According to PBEsol on HSE06 geometries, the Y–La complex (Y_Hf–La_Zr) in ordered Hf0.5Zr0.5O2 (space group No. 7) (polar orthorhombic phase, Hf and Zr in alternate (001) planes, charge -1, spin 1/2, about C1 symmetry, nucleus: O with 1 Zr at 2.10 Å, 2 Hf at 2.12 to 2.28 Å and 1 La at 2.45 Å, 4.7 Å from the atom with the most spin) (remark: this charge is never the stable one) has an a_iso(¹⁷O) of -2.12 MHz, a ¹⁷O anisotropic hfi parameter (A∥ − a)/2 of -4.73 MHz, a nuclear quadrupole coupling constant of ¹⁷O of -1.33 MHz and a ∫(ρ↑ − ρ↓) dV over the atom's Voronoi cell of 0.030 electrons.
At the DD-PBE0 on HSE06 geometries level, the Zr–Li complex (Zr_Ga–Li_Ga) in beta-Ga2O3 (charge +1, spin 1, on the Ga site with 4 O at a mean 1.84 Å and the Ga site with 6 O at a mean 2.00 Å, about C1 symmetry, nucleus: O with 2 Ga at 1.89 to 2.01 Å and 1 Li at 1.92 Å, 2.99 Å from the atom with the most spin) shows an a_iso(¹⁷O) of -30.1 MHz, a ¹⁷O anisotropic hfi parameter (A∥ − a)/2 of -64.4 MHz, a nuclear quadrupole coupling constant of ¹⁷O of -12.9 MHz and a ∫(ρ↑ − ρ↓) dV over the atom's Voronoi cell of 0.848 electrons.